{"compound": "Cu6Sn2SiS9", "space_group": "#5", "method": "r2SCAN+rVV10", "calculated density [g cm⁻³]": 4.58, "formation energy with respect to competing phases [meV/atom]": 30, "cohesive energy per atom [eV atom⁻¹]": 4.02}
{"compound": "strontium tantalum oxynitride", "space_group": "#63", "method": "r2SCAN+rVV10", "calculated density [g cm⁻³]": 7.59, "formation energy with respect to competing phases [meV/atom]": 86, "cohesive energy per atom [eV atom⁻¹]": 6.81}
{"compound": "K4Ba4Bi4HfSn3O24", "space_group": "#107", "method": "r2SCAN", "calculated density [g cm⁻³]": 7.10}
{"compound": "CaAg4PbBi2Cr16O56", "space_group": "#79", "method": "r2SCAN", "calculated density [g cm⁻³]": 4.07, "formation energy with respect to competing phases [meV/atom]": 22, "cohesive energy per atom [eV atom⁻¹]": 4.58}
{"compound": "Li2Zn2S3", "space_group": "#137", "method": "r2SCAN", "calculated density [g cm⁻³]": 3.22, "formation energy with respect to competing phases [meV/atom]": 64, "cohesive energy per atom [eV atom⁻¹]": 3.28}
{"compound": "SrCdSn", "space_group": "#189", "method": "r2SCAN", "calculated density [g cm⁻³]": 6.04, "formation energy with respect to competing phases [meV/atom]": 34, "cohesive energy per atom [eV atom⁻¹]": 2.62, "density of states at the Fermi energy [per eV per atom]": 0.13}
{"compound": "full-Heusler Fe2NbAl", "method": "r2SCAN", "calculated density [g cm⁻³]": 7.58, "formation energy with respect to competing phases [meV/atom]": 18, "cohesive energy per atom [eV atom⁻¹]": 5.06}
{"compound": "TiCoIr6", "space_group": "#225", "method": "r2SCAN", "calculated density [g cm⁻³]": 18.76, "formation energy with respect to competing phases [meV/atom]": 68, "cohesive energy per atom [eV atom⁻¹]": 6.86}
{"compound": "LaYTeO6", "space_group": "#19", "method": "r2SCAN", "calculated density [g cm⁻³]": 5.83, "formation energy with respect to competing phases [meV/atom]": -6, "cohesive energy per atom [eV atom⁻¹]": 5.81}
{"compound": "ErPdAs", "space_group": "#216", "method": "r2SCAN", "calculated density [g cm⁻³]": 9.32, "formation energy with respect to competing phases [meV/atom]": 86}
{"compound": "Mg3MoO6", "space_group": "#148", "method": "r2SCAN", "calculated density [g cm⁻³]": 4.07, "formation energy with respect to competing phases [meV/atom]": 61, "cohesive energy per atom [eV atom⁻¹]": 5.40}
{"compound": "Y3Cd2Ga4Ge2", "space_group": "#164", "method": "r2SCAN", "calculated density [g cm⁻³]": 6.32, "formation energy with respect to competing phases [meV/atom]": 35, "cohesive energy per atom [eV atom⁻¹]": 3.64, "density of states at the Fermi energy [per eV per atom]": 0.26}